Computed values

crystal, symmetry, functional, minimum vertical band gap from one-shot GW with spin-orbit coupling [eV], calculated minimum direct gap minus fundamental gap from G0W0 with spin-orbit coupling [eV]
BiAsO3, P21/c, G0W0 from r2SCAN (with r2SCAN's spin-orbit coupling added), 4.14, 0.41